With PBEsol, we obtain for Ba₂ZrPbO₆ (space group P4/mmm, No. 123) (+2% [001] uniaxial strain, lateral dimensions fixed) a uniaxial stress, positive in tension of 4.878 GPa.

With EAM (force field), we obtain for Co₂PtPd (space group Cmmm, No. 65) (-1% uniaxial strain parallel to [001]) a uniaxial stress, positive in tension of -1.840 GPa.